Simulation summary

## Zn<sub>5</sub>C<sub>2</sub>Te [P-62m], -2% (0001) biaxial strain
BLYP+D3 results
energy relative to the unstrained cell: 8.102 meV/atom
mean in-plane stress, positive in tension: -3.731 GPa

## AuPb<sub>2</sub>Sn<sub>2</sub> [Ccc2]
PET-OMAD-S (machine-learned potential) results
formation energy: -0.1 eV per atom

## In2PAs [Pm], +1% biaxial strain in the (001) plane
PBEsol results
volume: 27 Å³ per atom

## ZrTaNbN<sub>3</sub> [Amm2]
PBEsol results
density of states within about 0.4 eV of the Fermi level: 0.322 states/eV per atom